Calculated properties

- amorphous InGaZnO4 with a low mass density of 4.75 g cm⁻³, O atom (bonded to 1 In and 2 Zn; 2.87 Å from the defect) at an O vacancy (charge 0; the missing O was bonded to 1 Ga and 2 Zn; nearest metals Ga at 1.5 Å, Zn at 1.7 Å, Zn at 2.8 Å, In at 3.1 Å and Ga at 3.6 Å): LAK on r²SCAN geometries (remark: such values missed their lab check; a learned potential made the glass) C_Q(¹⁷O) 5.16 MHz
- a-InGaZnO (In:Ga:Zn = 1:3:2), O atom (neighbours Ga at 1.89 Å (which has 3 O), Zn at 2.02 Å (4 O), Zn at 2.04 Å (4 O), In at 2.26 Å (6 O); 2.75 Å from the defect) at interstitial H (charge -1; as H on metal; nearest metals Ga at 1.6 Å, Ga at 2.5 Å, Zn at 2.8 Å, Zn at 2.9 Å and Zn at 3.4 Å): LAK on r²SCAN geometries (remark: such values missed their lab check; a learned potential made the glass; usually not the lowest form at this charge; includes a lasting rearrangement of the glass; the sign means little, as η is near 1) C_Q(¹⁷O) 2.59 MHz, EFG asymmetry parameter η 0.90
- a-InGaZnO (In:Ga:Zn = 1:1:2), O atom (bonded to 2 In and 2 Zn; 3.97 Å from the defect) at interstitial H (charge +1; as a hydroxyl; nearest metals Zn at 2.2 Å, Zn at 2.5 Å, In at 2.6 Å, In at 2.8 Å and In at 2.8 Å): HSE06 on r²SCAN geometries (remark: such values missed their lab check; a learned potential made the glass; the sign means little, as η is near 1) C_Q(¹⁷O) 1.46 MHz
- a-InGaZnO (In:Ga:Zn = 2:2:1), O atom (bonded to 3 In and 1 Zn; 2.71 Å from the defect) at interstitial H (charge -1; as H on metal; nearest metals In at 1.9 Å, In at 2.0 Å, In at 2.2 Å, Zn at 2.9 Å and Ga at 3.2 Å): LAK on r²SCAN geometries (remark: such values missed their lab check; a learned potential made the glass; usually not the lowest form at this charge) C_Q(¹⁷O) -2.27 MHz
- a-InGaZnO (In:Ga:Zn = 10:1:1), O atom (bonded to 4 In at 2.07 to 2.33 Å) (the higher in coupling of 2 such), defect-free, quenched sample 3: HSE06 on r²SCAN geometries (remark: such values missed their lab check; a learned potential made the glass) C_Q(¹⁷O) -2.74 MHz
- amorphous In-Ga-Zn oxide (In:Ga:Zn = 4:1:1), O atom (bonded to 3 In; 3.54 Å from the defect) at an O vacancy (charge +2; the missing O was bonded to 2 In and 1 Ga; nearest metals In at 2.1 Å, In at 2.2 Å, Ga at 2.2 Å, In at 3.2 Å and In at 3.9 Å): r2SCAN (remark: such values missed their lab check; a learned potential made the glass) C_Q(¹⁷O) 4.55 MHz, EFG asymmetry parameter η 0.17
- a-InGaZnO (In:Ga:Zn = 1:1:4), O atom (bonded to 1 In and 3 Zn; 3.05 Å from the defect) at an O vacancy holding one H (charge -1; as H on metal; the missing O was bonded to 4 Zn; nearest metals Zn at 1.9 Å, Zn at 2.1 Å, Zn at 2.1 Å, Zn at 2.8 Å and Zn at 3.0 Å): LAK on r²SCAN geometries (remark: such values missed their lab check; a learned potential made the glass; it may ionize in a larger cell; metals trap two of the electrons, and in HSE06 such forms are almost never as stable as charge +1; the sign means little, as η is near 1) C_Q(¹⁷O) -3.55 MHz
- a-InGaZnO (In:Ga:Zn = 1:4:1), O atom (neighbours Zn at 1.84 Å (which has 4 O), Ga at 1.92 Å (5 O), Ga at 1.93 Å (5 O); 2.4 Å from the defect) at interstitial H (charge -1; as H on metal; nearest metals Ga at 1.6 Å, Ga at 2.5 Å, In at 2.7 Å, Ga at 2.9 Å and Ga at 3.4 Å): r2SCAN (remark: such values missed their lab check; a learned potential made the glass; usually not the lowest form at this charge) C_Q(¹⁷O) 5.27 MHz, EFG asymmetry parameter η 0.23
- a-InGaZnO (In:Ga:Zn = 2:1:1), O atom (bonded to 1 In, 1 Ga and 2 Zn at 1.90 to 2.28 Å), defect-free, quenched sample 5: r2SCAN (remark: such values missed their lab check; a learned potential made the glass) C_Q(¹⁷O) -1.93 MHz, EFG asymmetry parameter η 0.45
- a-InGaZnO (In:Ga:Zn = 1:3:6), O atom (bonded to 1 In, 1 Ga and 2 Zn at 1.86 to 2.35 Å), defect-free, quenched sample 1: LAK on r²SCAN geometries (remark: such values missed their lab check; a learned potential made the glass) C_Q(¹⁷O) -2.76 MHz
- a-InGaZnO (In:Ga:Zn = 5:1:3), O atom (bonded to 4 In; 2.56 Å from the defect) at an O vacancy (charge 0; the missing O was bonded to 2 In and 2 Zn; nearest metals In at 1.4 Å, Zn at 1.8 Å, Zn at 2.6 Å, In at 2.6 Å and Zn at 3.1 Å): HSE06 on r²SCAN geometries (remark: such values missed their lab check; a learned potential made the glass) C_Q(¹⁷O) 4.79 MHz
- In-Ga-O in the amorphous phase (In:Ga at. ratio 1:2), O atom (bonded to 1 In and 2 Ga at 1.83 to 2.11 Å), defect-free, quenched sample 1: LAK on r²SCAN geometries (remark: such values missed their lab check; a learned potential made the glass) C_Q(¹⁷O) 4.55 MHz